Calculated properties

When beryllium- and tin-codoped wurtzite GaN, with 4.17% and 4.17% of cation sites occupied, respectively (zero stress, single Ga44Be2Sn2N48 SQS, homogeneous polarization switching via the nonpolar h-BN-like phase) is calculated with r2SCAN (remark: not checked against measurements), the energy barrier to polarisation reversal, ΔEb is 469.0 meV per formula unit, the total energy change on polarization reversal with the dopant configuration frozen is 0.0 meV per formula unit and the spontaneous polarization Ps (half the switched charge along c) is 133.5 μC/cm2. When the recoil ejection of S from the surface of initially clean monoclinic HfO2(-111) with 0.8 S per nm² substituted for O (momentum imparted along the outward normal to the topmost atom, S, held to the surface by 3 S-Hf bonds, 1.31 nm² surface cell at 0 K) is calculated with r2SCAN molecular dynamics (remark: not checked against measurements), the min. recoil energy required for ejection is 8.47 eV and the recoil-threshold to frozen-atom-removal energy ratio is 1.08. We ran PBEsol on HSE06 geometries on the Ga_Si–H_i center in zinc-blende Si0.5Ge0.5 (an ordered alloy, charge -1, spin 1/2, about Cs symmetry, nucleus: Si with 1 H at 1.58 Å and 3 Ge at 2.37 Å, with the most spin) (remark: this charge is never the stable one; probably depends on the cell's size) and found that its Voronoi spin population of the atom is 0.098 electrons. When the 10 O atoms (those within 4 Å of the defect) at an O vacancy holding one H (charge +1; as H on metal; the missing O was bonded to 3 Ga; nearest metals Ga at 1.8 Å, Ga at 1.9 Å, Ga at 2.5 Å, Zn at 3.4 Å and Zn at 3.6 Å) in amorphous oxide of Ga and Zn in the atomic ratio 1:2 is calculated with r2SCAN (remark: not checked against measurements; a learned potential made the glass; includes a lasting rearrangement of the glass; without the cell's charged background, about 0.2 eV higher per unit of positive charge), the mean O 1s ΔBE (initial state, same atoms, defective minus defect-free) is 0.03 eV.